First-principles data

Task: estimate the GGA-PBEsol result for Y2CuZnP2O2 [P-4m2].
Answer: volume 15 Å³ per atom